crystal; functional; remark; result
P6/mmm BaAg5(0001) on P-4m2 InGaAs2(100) [zincblende (110)]; r2SCAN+rVV10; -; "shortest interatomic distance across the interface 2.73 Å; interfacial dipole -1.38 eV"
crystalline Hf3AlC4 on amorphous Al2O3 with 2 O/nm² between them; r2SCAN; "a learned potential made the glass; this method failed its lab check"; EWF 3.511 eV